## CaB2TiO6 [R-3c]
MACE-MPA-0 (machine-learned potential) results
bulk modulus: 117 GPa